{"compound": "the reaction CC(CF3)O* → CF3CO* + C* on Ir(100)", "method": "harmonic transition-state theory on rev-vdW-DF2", "remark": "this method missed its lab check on barriers", "log10 of the forward rate constant in s⁻¹ (200 °C)": 4.0, "log10 of the forward rate constant in s⁻¹ (300 °C)": 5.6, "log10 of the forward rate constant in s⁻¹ (400 °C)": 6.7, "log10 of the backward rate constant in s⁻¹ (300 °C, per site at unit coverages)": -2.4}